DFT results

## NaYOsH6 (F-43m)
DFT-HSE06 results
calculated band gap: 4.09 eV

## SnGeSSe (R3m), +3% biaxial strain parallel to (0001)
DFT-r2SCAN results
volume: 24.9 Å³ per atom

## Cd2ZnTe3 (Cmc21)
DFT-HSE06 results
calculated band gap: 1.69 eV

## Mg3Ga2O6 (R3m), -0.8% biaxial strain parallel to (0001)
DFT-r2SCAN results
remark: without LO-TO splitting
highest zone-center phonon frequency: 710 cm⁻¹

## Nb5Mo3 (P4/mmm), at 3 GPa
DFT-PBEsol results
lowest optical phonon at the zone centre (negative if imaginary): 59.89 cm⁻¹

## Mg3Cu2In (P4/mmm)
SCAN results
density of states within about 0.2 eV of the Fermi level: 0.286 states/eV per atom

## Li2BaTiO4 (I-42m), -0.75% uniaxial strain parallel to [001]
DFT-r2SCAN results
calculated smallest direct gap: 5.263 eV

## YCd2SbO6 (R3)
DFT-HSE06 results
density: 6.731 g/cm³
mean distance to the nearest neighbour: 2.057 Å
lattice constant a: 5.583 Å
lattice constant c: 14.57 Å
mean distance from the Sb site to its 6 nearest neighbours: 1.991 Å

## ordered Zn0.5Hg0.5S (P3m1)
DFT-r2SCAN results
mean electron effective mass: 0.10 electron masses

## BaNa2SnS2Se2 (C2)
DFT-r2SCAN results
bulk modulus: 30 GPa

## Ba2ZnCd3O6 (C2)
r²SCAN+D3(BJ)-ATM results
volume: 15.2 Å³ per atom

## NbRuFe4 (F-43m)
DFT-r2SCAN results
lowest optical phonon at the zone centre (negative if imaginary): 143.1 cm⁻¹

## MgZn2Ga3 (Cmmm)
DFT-HSE06 results
formation energy: -0.02 eV per atom

## TaAsO5 (P4/nmm)
HISS+SOC results
calculated smallest direct gap: 6.821 eV

## TiTa2CN2 (P-3m1)
HSEsol results
calculated band gap: 0.00 eV

## BaNiRhP2 (I-4m2)
MACE-MPA-0 (machine-learned potential) results
volume: 19.7 Å³ per atom

## Be2Zn3CdSe2Te4 (C2), +2% uniaxial strain parallel to [100]
DFT-HSE06 results
lattice constant a: 5.984 Å
lattice constant b: 17.75 Å
lattice constant c: 5.829 Å
density: 5.337 g/cm³
mean distance to the nearest neighbour: 2.507 Å
shortest distance from Be to its first shell of neighbours: 2.360 Å

## KNbTe2 (P63/mmc)
PET-OMat-S+D3(BJ) (machine-learned potential) results
bulk modulus: 51 GPa

## Nb2N (P63/mmc), on the lattice of Mo2N
DFT-r2SCAN results
density of states within about 0.2 eV of the Fermi level: 0.440 states/eV per atom
Drude plasma energy (mean over directions): 4.748 eV
Drude plasma energy (in the basal plane): 5.340 eV
Drude plasma energy (along c): 3.255 eV
resistivity times mean free path, ρλ (mean over directions): 11.44 10⁻¹⁶ Ω m²
resistivity times mean free path, ρλ (in the basal plane): 8.940 10⁻¹⁶ Ω m²

## CsHgInI6 (P312)
PET-MAD-S 1.6 (machine-learned potential) results
formation energy: -0.93 eV per atom

## CsO (Cmce), +0.75% uniaxial strain parallel to [010]
DFT-PBEsol results
static dielectric constant: 9.5

## CsRbTlInTe2 (Pm)
DFT (LDA) results
volume: 39.8 Å³ per atom

## Na2Mg2PAs (P4mm)
DFT-r2SCAN results
mean lattice thermal conductivity at 300 K: 1.881 W/(m K)
lattice thermal conductivity across the c axis at 300 K: 2.160 W/(m K)
lattice thermal conductivity along the c axis at 300 K: 1.321 W/(m K)
mean lattice thermal conductivity at 300 K with a single isotope of each element: 1.906 W/(m K)

## Ag2Ru5 (I4/mmm)
DFT-HSE06 results
calculated band gap: 0.00 eV